Simulation summary

We ran PET-OMAD-S (machine-learned potential) on Zn₄Hg₂S₃Se₃ in P3m1 (uniaxial strain ε = -2% along [0001]) and found that its total energy per atom referenced to zero strain is 2.571 meV per atom and its longitudinal stress in uniaxial tension (+) or compression (−) is -1.778 GPa.
When monoclinic gallium sesquioxide (uniaxial strain ε = -1% along [010]) is calculated with PBEsol, the total energy per atom referenced to zero strain is 0.888 meV per atom and the longitudinal stress in uniaxial tension (+) or compression (−) is -2.697 GPa.
When antiperovskite SnSr₃O in Pm3̄m (uniaxial strain ε = +1.6% along [001]) is calculated with r2SCAN, the total energy per atom referenced to zero strain is 1.801 meV per atom and the longitudinal stress in uniaxial tension (+) or compression (−) is 1.295 GPa.
When BaPt4Cd in F-43m (-1% biaxial strain in the (001) plane) is calculated with PET-MAD-S 1.6 (machine-learned potential), the total energy per atom referenced to zero strain is 2.298 meV per atom and the average in-plane stress (σ_xx + σ_yy)/2 (tensile > 0) is -1.914 GPa.
We ran r2SCAN on Hg2SeTe in R3m (+4.5% biaxial strain in the (11-20) plane, other dimensions held) and found that its total energy per atom referenced to zero strain is 36.50 meV per atom and its average in-plane stress (σ_xx + σ_yy)/2 (tensile > 0) is 3.599 GPa.
We ran r2SCAN on rocksaline MoMgN₂ (under uniaxial strain of +1.6% in the [112̄0] direction, other dimensions fixed) and found that its total energy per atom referenced to zero strain is 4.108 meV per atom and its longitudinal stress in uniaxial tension (+) or compression (−) is 8.739 GPa.
We ran r2SCAN+D3(BJ)-ATM+SOC on GaHg₂AgTe₄ in I4̄2m ((001) biaxial strain, ε_∥ = +2.4%, ε_⊥ = 0) and found that its total energy per atom referenced to zero strain is 10.53 meV per atom and its average in-plane stress (σ_xx + σ_yy)/2 (tensile > 0) is 2.055 GPa.
When ordered AlP₀.₈Sb₀.₂ in R3m (+0.5% (0001) biaxial strain) is calculated with r2SCAN, the total energy per atom referenced to zero strain is 0.617 meV per atom and the average in-plane stress (σ_xx + σ_yy)/2 (tensile > 0) is 0.883 GPa.